Calculated properties

At the r2SCAN level, BiCdO3 in R3 (remark: without LO-TO splitting) shows a highest phonon wavenumber at q = 0 (without LO–TO splitting) of 574 cm⁻¹.

According to r2SCAN, thorium(IV) phosphide in I-43d (remark: without LO-TO splitting) has a highest phonon wavenumber at q = 0 (without LO–TO splitting) of 301 cm⁻¹.

According to r2SCAN, KAsO2 in Pbcm (remark: without LO-TO splitting) has a highest phonon wavenumber at q = 0 (without LO–TO splitting) of 846 cm⁻¹.

At the r2SCAN+rVV10 level, BaSrMgSb2 in Cmc21 (remark: without LO-TO splitting) shows a highest phonon wavenumber at q = 0 (without LO–TO splitting) of 248 cm⁻¹.